Relaxed structures from a DFT study of Si on Ga's site at the Sb core of the 30° Shockley partial in GaSb (F-43m)

They can include metastable forms and reference structures, such as a clean host or a free molecule. Learned potentials proposed many of the starting structures, and made any amorphous part.

The defect in the dipole's cell (Ga287Sb288Si, charge +1), relaxed in r2SCAN:
576
Lattice="23.1983 -21.2788 1.0439 21.9976 21.2788 -0.9209 0 0 17.3492" pbc="T T T"
Sb 13.518 10.179 -0.388
Ga 31.1 11.046 -0.315
Sb 18.606 6.635 -0.198
Sb 26.137 6.629 -0.165
Ga 21.118 7.51 -0.163
Ga 28.634 7.508 -0.223
Sb 21.088 10.166 -0.177
Sb 28.602 10.168 -0.228
Ga 23.594 11.046 -0.172
Ga 16.044 11.053 -0.249
Sb 16.071 13.717 -0.22
Ga 26.093 14.591 -0.165
Sb 23.714 3.087 -0.079
Ga 18.674 3.981 -0.126
Ga 26.208 3.974 -0.107
Sb 23.595 13.702 -0.133
Ga 18.594 14.596 -0.144
Sb 26.112 17.245 -0.084
Sb 18.656 17.254 -0.055
Ga 21.177 18.156 -0.026
Ga 16.465 0.443 0.058
Ga 23.835 0.434 0.051
Sb 14.016 -0.493 0.151
Ga 14.064 -3.157 0.303
Ga 29.068 -3.1 0.264
Sb 31.693 -7.506 0.433
Sb 34.228 -3.88 0.433
Si 11.601 -6.798 0.507
Ga 34.211 -6.566 0.535
Sb 11.615 -4.221 0.513
Sb 9.106 -7.574 0.636
Ga 6.594 -3.125 0.775
Ga 36.773 -3.038 0.929
Sb 6.647 -0.452 0.935
Ga 4.209 0.484 1.048
Sb 44.594 -0.457 1.182
Ga 42.118 0.447 1.247
Sb 4.566 3.123 1.305
Sb 36.934 -0.392 1.406
Ga 7.124 3.982 1.373
Sb 7.181 6.644 1.478
Ga 37.317 4.053 1.623
Sb 37.356 6.693 1.66
Ga 9.717 7.498 1.691
Sb 12.362 3.04 1.831
Sb 34.832 3.217 1.825
Ga 32.36 7.547 1.797
Sb 32.337 10.19 1.835
Ga 12.257 11.096 1.753
Ga 14.869 3.974 1.949
Sb 14.813 6.633 1.862
Sb 29.886 6.63 1.937
Sb 17.313 10.175 1.933
Sb 10.378 -0.692 2.006
Ga 29.949 3.973 2.004
Sb 22.377 6.626 2.014
Ga 17.331 7.516 1.956
Ga 24.879 7.504 2.005
Sb 24.846 10.158 1.992
Ga 27.344 11.035 1.951
Ga 19.829 11.053 1.989
Sb 19.842 13.711 2.028
Sb 27.344 13.686 1.975
Ga 22.352 14.598 2.046
Sb 32.52 -0.44 2.131
Sb 19.946 3.094 2.067
Sb 27.464 3.085 2.065
Ga 22.449 3.972 2.077
Sb 22.398 17.254 2.136
Ga 24.901 18.156 2.115
Sb 25.134 -0.455 2.21
Ga 20.104 0.447 2.242
Ga 27.626 0.431 2.167
Ga 22.764 -17.265 2.349
Sb 17.615 -0.445 2.29
Ga 12.742 0.435 2.266
Sb 20.262 -18.166 2.382
Sb 22.832 -14.61 2.43
Ga 25.343 -13.725 2.44
Ga 22.833 -6.639 2.44
Sb 22.773 -3.986 2.37
Ga 17.768 -3.094 2.394
Ga 25.277 -3.107 2.374
Ga 17.85 -13.711 2.494
Sb 17.857 -11.06 2.523
Sb 25.369 -11.067 2.472
Ga 20.355 -10.176 2.473
Ga 27.885 -10.189 2.519
Sb 20.33 -7.523 2.457
Sb 27.877 -7.53 2.493
Ga 15.326 -6.643 2.515
Sb 15.281 -3.997 2.491
Sb 30.354 -3.983 2.477
Ga 32.863 -3.057 2.53
Ga 12.836 -10.237 2.638
Ga 30.394 -6.642 2.575
Ga 10.317 -3.272 2.647
Sb 32.942 -11.101 2.685
Sb 12.82 -7.567 2.667
Sb 35.478 -7.503 2.739
Ga 34.81 0.703 2.661
Ga 7.835 -6.696 2.851
Sb 7.823 -4.061 2.895
Ga 38.011 -6.654 2.982
Ga 8.11 0.442 2.997
Sb 38.064 -3.993 3.07
Ga 40.612 -3.126 3.167
Sb 3.046 -0.456 3.22
Ga 0.572 0.458 3.287
Sb 40.888 -0.471 3.401
Ga 38.421 0.394 3.503
Sb 8.437 3.059 3.527
Sb 38.538 3.087 3.735
Ga 36.105 7.569 3.839
Ga 11.001 3.882 3.923
Sb 10.997 6.572 3.893
Sb 13.519 10.179 3.95
Ga 33.626 4.166 3.985
Sb 33.589 6.775 3.981
Ga 13.517 7.5 4.004
Ga 31.087 11.044 4.028
Sb 18.601 6.632 4.141
Ga 28.634 7.51 4.112
Sb 28.594 10.162 4.11
Ga 16.041 11.061 4.09
Sb 16.061 13.727 4.122
Sb 16.155 3.094 4.162
Sb 31.209 3.088 4.156
Ga 18.671 3.977 4.215
Ga 26.206 3.966 4.229
Sb 26.141 6.621 4.17
Ga 21.114 7.51 4.175
Sb 21.09 10.166 4.158
Ga 23.597 11.049 4.165
Sb 23.611 13.707 4.198
Ga 18.585 14.598 4.2
Ga 26.115 14.597 4.169
Ga 31.278 0.405 4.31
Sb 23.715 3.086 4.256
Sb 18.637 17.256 4.297
Sb 26.149 17.255 4.251
Ga 21.155 18.154 4.319
Sb 28.807 -0.459 4.391
Sb 21.397 -0.449 4.396
Ga 23.884 0.435 4.372
Ga 16.301 0.451 4.43
Sb 23.997 -18.159 4.511
Ga 26.518 -17.26 4.525
Ga 21.514 -3.101 4.528
Sb 13.797 -0.469 4.55
Ga 19.02 -17.271 4.571
Sb 19.083 -14.613 4.645
Sb 26.594 -14.604 4.613
Ga 21.582 -13.723 4.607
Sb 21.599 -11.066 4.64
Ga 24.106 -10.183 4.637
Sb 24.087 -7.528 4.619
Ga 26.599 -6.652 4.646
Ga 19.067 -6.64 4.619
Sb 19.02 -3.988 4.562
Sb 26.545 -3.998 4.566
Ga 29.052 -3.104 4.608
Ga 29.119 -13.728 4.678
Sb 29.157 -11.064 4.702
Ga 16.605 -10.18 4.697
Sb 16.565 -7.532 4.684
Ga 14.016 -3.114 4.654
Sb 14.112 -11.068 4.788
Ga 31.683 -10.181 4.825
Sb 31.698 -7.505 4.769
Sb 34.247 -3.882 4.767
Ga 11.523 -6.633 4.857
Ga 34.22 -6.568 4.869
Sb 11.528 -3.971 4.877
Sb 9.066 -7.584 4.991
Ga 6.654 -3.136 5.119
Ga 36.816 -3.081 5.245
Sb 6.911 -0.474 5.216
Ga 34.899 0.698 5.174
Ga 4.409 0.457 5.338
Sb 44.507 -0.456 5.554
Ga 42.029 0.451 5.635
Sb 4.593 3.113 5.631
Sb 37.183 -0.462 5.69
Ga 7.137 3.978 5.691
Sb 7.193 6.642 5.801
Ga 37.34 4.068 5.915
Sb 37.358 6.709 5.987
Ga 9.724 7.498 6.021
Sb 34.874 3.198 6.074
Ga 12.258 11.098 6.09
Sb 12.324 3.03 6.189
Sb 14.801 6.621 6.205
Ga 32.35 7.568 6.183
Sb 32.337 10.205 6.189
Ga 14.851 3.956 6.295
Ga 29.938 3.978 6.303
Sb 22.378 6.624 6.349
Sb 29.879 6.634 6.276
Ga 17.324 7.509 6.293
Ga 24.879 7.5 6.337
Sb 17.311 10.17 6.267
Sb 24.84 10.153 6.329
Ga 19.829 11.047 6.324
Ga 27.336 11.03 6.291
Sb 27.322 13.68 6.33
Sb 32.748 -0.381 6.411
Sb 19.951 3.094 6.402
Sb 27.456 3.084 6.405
Ga 22.452 3.971 6.414
Sb 19.849 13.706 6.359
Ga 22.359 14.596 6.376
Ga 24.911 18.16 6.439
Ga 20.13 0.446 6.538
Sb 22.408 17.253 6.461
Sb 25.097 -0.46 6.577
Sb 17.649 -0.45 6.56
Ga 27.576 0.43 6.55
Sb 20.245 -18.162 6.726
Ga 22.753 -17.262 6.692
Sb 22.767 -3.989 6.712
Ga 17.762 -3.1 6.72
Ga 25.269 -3.111 6.714
Sb 22.825 -14.606 6.77
Ga 17.852 -13.702 6.826
Ga 25.336 -13.716 6.781
Sb 25.368 -11.059 6.81
Ga 20.349 -10.173 6.812
Sb 20.315 -7.521 6.795
Sb 27.886 -7.519 6.829
Ga 22.821 -6.642 6.778
Sb 15.281 -4.006 6.805
Sb 30.377 -3.96 6.808
Ga 12.57 0.428 6.767
Sb 17.85 -11.052 6.86
Ga 27.887 -10.18 6.858
Ga 15.319 -6.657 6.862
Ga 30.406 -6.626 6.908
Ga 32.892 -3.018 6.851
Sb 32.945 -11.101 7.02
Ga 12.843 -10.223 6.964
Sb 12.839 -7.583 6.953
Sb 35.474 -7.501 7.081
Ga 7.809 -6.721 7.181
Ga 10.297 -3.25 7.152
Ga 38.004 -6.649 7.333
Sb 7.813 -4.083 7.266
Sb 38.045 -3.986 7.438
Ga 40.586 -3.112 7.519
Sb 3.103 -0.45 7.481
Ga 7.935 0.484 7.503
Ga 0.626 0.459 7.564
Sb 10.289 -0.659 7.754
Sb 40.763 -0.448 7.797
Ga 38.276 0.491 7.942
Sb 8.393 3.093 7.886
Sb 38.506 3.153 8.084
Sb 10.986 6.583 8.235
Ga 36.105 7.567 8.181
Ga 10.977 3.899 8.273
Ga 33.64 4.003 8.296
Sb 33.624 6.661 8.303
Ga 13.512 7.504 8.343
Sb 13.519 10.181 8.286
Sb 28.589 10.15 8.447
Ga 16.046 11.055 8.426
Ga 31.068 11.062 8.361
Sb 16.174 3.092 8.497
Sb 31.175 3.115 8.482
Ga 18.677 3.987 8.549
Sb 18.608 6.64 8.477
Sb 26.129 6.619 8.51
Ga 21.119 7.512 8.511
Ga 28.622 7.498 8.452
Sb 21.087 10.167 8.498
Ga 23.593 11.046 8.503
Sb 16.074 13.719 8.455
Sb 23.592 13.702 8.542
Ga 18.598 14.597 8.53
Ga 26.088 14.59 8.511
Ga 31.405 0.472 8.554
Sb 23.71 3.082 8.596
Ga 26.203 3.967 8.568
Sb 26.115 17.245 8.591
Sb 18.657 17.255 8.619
Ga 21.178 18.156 8.649
Sb 28.913 -0.451 8.688
Sb 21.342 -0.45 8.747
Ga 23.832 0.43 8.726
Ga 16.467 0.456 8.733
Sb 24.009 -18.159 8.838
Sb 14.023 -0.475 8.825
Ga 19.015 -17.264 8.916
Ga 26.529 -17.261 8.851
Sb 26.6 -14.606 8.94
Ga 21.577 -13.72 8.947
Sb 19.006 -3.985 8.901
Sb 26.554 -3.989 8.901
Ga 21.5 -3.1 8.867
Ga 29.066 -3.1 8.938
Sb 19.074 -14.605 8.985
Ga 29.127 -13.737 9.008
Sb 21.598 -11.063 8.976
Sb 29.158 -11.07 9.036
Ga 16.59 -10.183 9.039
Ga 24.106 -10.18 8.976
Sb 16.563 -7.531 9.032
Sb 24.088 -7.524 8.954
Ga 19.059 -6.639 8.966
Ga 26.603 -6.646 8.98
Ga 14.038 -3.135 8.979
Sb 14.093 -11.061 9.134
Sb 31.693 -7.505 9.107
Sb 34.228 -3.879 9.107
Ga 31.682 -10.183 9.161
Ga 11.602 -6.82 9.178
Ga 34.212 -6.565 9.209
Sb 11.63 -4.208 9.186
Sb 9.076 -7.585 9.316
Ga 6.599 -3.125 9.45
Ga 36.773 -3.037 9.603
Sb 6.645 -0.449 9.611
Ga 4.208 0.484 9.722
Sb 44.594 -0.457 9.857
Ga 42.119 0.448 9.921
Sb 4.565 3.124 9.98
Ga 7.119 3.992 10.048
Sb 36.935 -0.39 10.08
Sb 7.18 6.651 10.152
Ga 37.313 4.062 10.299
Sb 37.349 6.705 10.337
Ga 9.717 7.5 10.367
Ga 12.258 11.097 10.428
Sb 12.363 3.049 10.506
Sb 34.831 3.218 10.499
Sb 14.815 6.638 10.537
Ga 32.358 7.556 10.47
Sb 32.339 10.197 10.497
Ga 14.87 3.98 10.623
Sb 29.885 6.629 10.609
Ga 17.333 7.52 10.631
Sb 17.314 10.178 10.609
Ga 27.338 11.035 10.622
Sb 10.368 -0.666 10.68
Sb 19.945 3.093 10.741
Sb 27.464 3.083 10.739
Ga 29.948 3.972 10.678
Sb 22.375 6.624 10.689
Ga 24.876 7.502 10.679
Sb 24.841 10.156 10.668
Ga 19.83 11.055 10.665
Sb 19.845 13.713 10.705
Sb 27.329 13.686 10.658
Ga 22.356 14.597 10.725
Sb 32.52 -0.439 10.805
Ga 27.625 0.43 10.842
Ga 22.448 3.971 10.752
Sb 22.399 17.254 10.811
Ga 24.902 18.155 10.787
Sb 25.133 -0.457 10.885
Ga 12.737 0.444 10.935
Ga 20.103 0.446 10.916
Ga 22.764 -17.264 11.023
Sb 22.771 -3.987 11.044
Ga 25.275 -3.108 11.048
Sb 17.615 -0.446 10.962
Sb 20.261 -18.164 11.055
Sb 22.831 -14.609 11.103
Ga 25.343 -13.724 11.114
Sb 25.367 -11.067 11.145
Ga 20.348 -10.174 11.149
Sb 20.319 -7.522 11.133
Ga 22.825 -6.641 11.116
Ga 17.76 -3.097 11.068
Ga 17.845 -13.705 11.171
Sb 17.849 -11.055 11.197
Ga 27.884 -10.189 11.193
Sb 27.876 -7.53 11.165
Ga 15.312 -6.655 11.211
Ga 30.392 -6.642 11.249
Sb 15.277 -4.003 11.153
Sb 30.353 -3.982 11.151
Ga 32.863 -3.057 11.204
Ga 12.842 -10.221 11.336
Ga 10.329 -3.254 11.284
Ga 34.81 0.704 11.334
Sb 32.943 -11.099 11.36
Sb 12.835 -7.578 11.378
Sb 35.479 -7.502 11.413
Ga 7.817 -6.709 11.492
Sb 7.838 -4.069 11.561
Ga 38.012 -6.654 11.656
Sb 38.065 -3.992 11.744
Ga 8.108 0.458 11.666
Ga 40.613 -3.126 11.842
Sb 3.047 -0.457 11.896
Ga 0.573 0.458 11.961
Sb 40.889 -0.471 12.075
Ga 38.422 0.394 12.177
Sb 8.432 3.071 12.202
Sb 38.538 3.087 12.406
Ga 36.105 7.568 12.529
Ga 10.999 3.884 12.598
Sb 10.997 6.574 12.569
Sb 13.519 10.18 12.626
Ga 33.626 4.165 12.659
Sb 33.588 6.774 12.651
Ga 13.517 7.501 12.68
Ga 31.087 11.044 12.686
Sb 16.155 3.094 12.836
Sb 31.209 3.087 12.831
Sb 18.602 6.632 12.816
Sb 26.14 6.621 12.844
Ga 28.634 7.51 12.783
Sb 21.09 10.167 12.835
Sb 28.594 10.162 12.78
Ga 23.597 11.05 12.841
Ga 16.042 11.062 12.765
Sb 16.062 13.728 12.798
Sb 23.715 3.086 12.93
Ga 18.671 3.977 12.89
Ga 26.206 3.966 12.903
Ga 21.114 7.51 12.85
Sb 23.613 13.707 12.881
Ga 18.586 14.598 12.876
Ga 26.118 14.597 12.85
Sb 26.152 17.256 12.924
Ga 23.884 0.435 13.047
Ga 31.278 0.404 12.985
Sb 18.637 17.256 12.971
Ga 21.155 18.154 12.994
Sb 28.807 -0.459 13.066
Sb 21.397 -0.45 13.07
Ga 16.301 0.451 13.1
Sb 23.996 -18.159 13.185
Ga 19.021 -17.272 13.244
Ga 26.518 -17.259 13.2
Sb 19.022 -3.989 13.234
Sb 26.545 -3.998 13.241
Ga 21.515 -3.101 13.203
Sb 13.798 -0.471 13.215
Sb 19.083 -14.613 13.317
Sb 26.594 -14.604 13.288
Ga 21.583 -13.724 13.281
Sb 21.599 -11.066 13.312
Ga 24.106 -10.183 13.311
Sb 24.088 -7.528 13.291
Ga 26.6 -6.653 13.319
Ga 19.069 -6.64 13.307
Ga 14.016 -3.116 13.311
Ga 29.052 -3.104 13.282
Ga 29.119 -13.727 13.355
Sb 29.157 -11.063 13.377
Ga 16.604 -10.18 13.379
Sb 16.567 -7.532 13.371
Sb 31.698 -7.504 13.443
Sb 34.247 -3.882 13.442
Sb 14.112 -11.068 13.479
Ga 31.683 -10.181 13.5
Ga 11.523 -6.634 13.52
Ga 34.22 -6.568 13.543
Sb 11.528 -3.972 13.527
Sb 9.066 -7.585 13.639
Ga 6.657 -3.136 13.77
Ga 34.899 0.696 13.847
Ga 36.816 -3.082 13.919
Sb 6.914 -0.474 13.883
Ga 4.412 0.456 14.013
Sb 44.508 -0.457 14.229
Ga 42.029 0.449 14.31
Sb 4.593 3.112 14.306
Sb 37.183 -0.463 14.363
Ga 7.137 3.978 14.368
Sb 7.192 6.642 14.478
Ga 37.344 4.057 14.591
Sb 34.875 3.196 14.747
Sb 37.366 6.696 14.664
Ga 9.724 7.498 14.697
Sb 32.334 10.196 14.85
Ga 12.257 11.098 14.765
Sb 12.322 3.022 14.864
Sb 14.8 6.617 14.88
Sb 29.878 6.634 14.948
Ga 32.352 7.556 14.855
Sb 17.31 10.168 14.943
Ga 14.849 3.951 14.969
Ga 29.939 3.977 14.978
Sb 22.38 6.626 15.024
Ga 17.322 7.506 14.968
Ga 24.882 7.502 15.012
Sb 24.845 10.156 15.005
Ga 19.828 11.046 15
Ga 27.343 11.03 14.961
Sb 19.847 13.705 15.036
Sb 27.341 13.681 15.013
Sb 32.748 -0.382 15.086
Sb 19.952 3.094 15.077
Sb 27.457 3.085 15.08
Ga 22.453 3.973 15.088
Ga 22.357 14.596 15.054
Sb 22.408 17.253 15.136
Ga 24.911 18.161 15.11
Sb 17.65 -0.45 15.232
Ga 20.131 0.446 15.212
Ga 27.577 0.431 15.225
Sb 25.098 -0.459 15.251
Sb 20.246 -18.164 15.4
Ga 22.754 -17.263 15.366
Sb 22.827 -14.608 15.444
Sb 22.77 -3.989 15.387
Ga 17.772 -3.099 15.392
Ga 25.272 -3.109 15.389
Ga 12.573 0.417 15.435
Ga 17.858 -13.708 15.501
Ga 25.337 -13.716 15.455
Sb 17.859 -11.058 15.533
Sb 25.37 -11.059 15.484
Ga 20.357 -10.175 15.488
Ga 27.888 -10.18 15.534
Sb 20.329 -7.523 15.472
Sb 27.887 -7.519 15.503
Ga 22.831 -6.641 15.455
Sb 15.285 -4.003 15.467
Sb 30.378 -3.96 15.482
Ga 32.892 -3.018 15.526
Ga 15.332 -6.647 15.557
Ga 30.408 -6.626 15.582
Sb 32.944 -11.101 15.695
Ga 12.836 -10.239 15.662
Sb 12.818 -7.572 15.664
Sb 35.473 -7.502 15.755
Ga 7.831 -6.709 15.823
Ga 10.288 -3.271 15.79
Sb 7.802 -4.078 15.933
Ga 38.003 -6.65 16.008
Sb 38.044 -3.986 16.113
Ga 40.587 -3.114 16.193
Sb 3.104 -0.449 16.156
Ga 0.627 0.459 16.239
Ga 7.941 0.467 16.173
Sb 10.299 -0.685 16.429
Sb 40.765 -0.451 16.472
Ga 38.278 0.483 16.617
Sb 8.398 3.08 16.559
Sb 38.51 3.143 16.759
Ga 10.978 3.894 16.947
Sb 10.986 6.579 16.91
Ga 36.11 7.548 16.855
Ga 33.642 3.998 16.97
Sb 33.625 6.657 16.978
Ga 13.51 7.501 17.018
Ga 31.406 0.471 17.228
Sb 16.169 3.081 17.172
Sb 31.175 3.115 17.157
Sb 28.914 -0.45 17.363
Sb 21.345 -0.447 17.421
Sb 24.009 -18.159 17.513
Ga 26.529 -17.262 17.525
Ga 21.506 -3.098 17.542
Ga 19.017 -17.268 17.591
Sb 26.6 -14.606 17.616
Ga 21.581 -13.723 17.622
Sb 24.097 -7.524 17.629
Ga 19.077 -6.637 17.639
Sb 19.01 -3.984 17.575
Sb 26.556 -3.988 17.576
Sb 19.08 -14.61 17.659
Ga 29.127 -13.738 17.685
Sb 21.604 -11.066 17.651
Sb 29.159 -11.071 17.712
Ga 16.605 -10.192 17.713
Ga 24.111 -10.18 17.65
Sb 16.581 -7.539 17.705
Ga 26.609 -6.645 17.655
Sb 14.107 -11.077 17.808
Ga 31.682 -10.183 17.836
